First-principles data

At the r2SCAN+rVV10 level, (NH4)2CuF4·2H2O (C2/c) shows a formation energy from the elements of -1.13 eV atom⁻¹. At the r²SCAN level, KTlTiF6 (P312) shows a formation energy from the elements of -3.22 eV atom⁻¹. At the r2SCAN+rVV10 level, C10H7ClO (Pna21) shows a formation energy from the elements of -0.13 eV atom⁻¹. According to r²SCAN, titanium copper silicide (Ti$_{3}$Cu$_{4}$Si$_{6}$) (I4/mmm, no. 139) has a formation energy from the elements of -0.40 eV atom⁻¹. At the r²SCAN level, NaSr$_{3}$Gd(PO$_{4}$)$_{3}$F (P$\bar{3}$, no. 147) shows a formation energy from the elements of -3.19 eV atom⁻¹. At the r2SCAN+U level, Mn$_{6}$O$_{11}$F (Amm2, no. 38) shows a formation energy from the elements of -1.90 eV atom⁻¹. At the r2SCAN+rVV10 level, VSeS (R$\bar{3}$m, no. 166) shows a formation energy from the elements of -0.94 eV atom⁻¹. At the r²SCAN level, intermetallic Y$_{2}$AgIn$_{3}$ (Fmmm, no. 69) shows a formation energy from the elements of -0.54 eV atom⁻¹.